Q: What does evGW0 from r2SCAN give for barium hexatitanate (P-1, #2)?
A: The E_g^dir (evGW₀) is 4.92 eV.

Task: estimate the r2SCAN, against HSE06's band edges result for interstitial Al in ZrTiO4 (P21212).
Answer: energy separation between the deepest defect level and the nearest band edge 0.67 eV

Q: What does r²SCAN give for the (211) surface of Cd2SnS4 (I-42m, #121)?
A: The specific surface energy is 0.4 J/m2.

Q: What does r²SCAN give for Mg2BiN (R-3m, #166)?
A: The rigidity modulus is 38 GPa and the modulus of elasticity is 98 GPa.